1. AgSbSn (space group F-43m, cubic), neutral H at an interstitial site (H_{i}), 24 atoms per supercell, pure elements as reference: DFT (r2SCAN) E_f 1.07 eV
2. LaRu2GeSi (space group I4mm): DFT (r2SCAN) length of lattice vector a 4.264 Å, cell length c 10.08 Å
3. Ca2Cl2O (space group P-3m1, trigonal): r2SCAN+D3(BJ) hole effective mass mh* harmonically averaged over directions 1.611 m0
4. CuIr2Ta (space group P4/mmm, tetragonal): hybrid DFT (HSE06) D(E) averaged from about 0.4 eV below to about 0.4 eV above EF 0.177 states/eV per atom
5. Ta4W5Mo (space group P4/mmm), (110) surface, 9.0 Å film: DFT (r2SCAN) D(E) averaged from about 0.2 eV below to about 0.2 eV above EF 0.670 states/eV per atom
6. AlCTaTi (space group P-6m2, hexagonal), S dopant on a C site (S_{C}), on 1 of 8 sublattice sites: DFT (PBEsol) D(E) averaged from about 0.4 eV below to about 0.4 eV above EF 0.390 states/eV per atom
7. Ge2RuW (110) (space group Fm-3m, cubic), film 8.6 angstroms in thickness: DFT (PBEsol) D(E) averaged from about 0.2 eV below to about 0.2 eV above EF 1.055 states/eV per atom
8. NiPd2Pt3Si4 (space group Amm2, orthorhombic): DFT (PBEsol) E_form -0.56 eV atom⁻¹
9. NbS2SeSnTe (space group Cm, monoclinic): rVV10 E_form -0.55 eV atom⁻¹
10. ordered Ba2Si0.5Ge0.5 (space group R-3m, rhombohedral): DFT (LDA) (remark: doubtful: it includes the strain energy of another functional's geometry) E_form -0.36 eV atom⁻¹
11. Pd3Ni4Ge4 (space group Imm2): HSE03 D(E) averaged from about 0.4 eV below to about 0.4 eV above EF 0.312 states/eV per atom
12. Sc3Rh2Al (space group P4/mmm): vdW-DF-cx D(E) averaged from about 0.4 eV below to about 0.4 eV above EF 0.518 states/eV per atom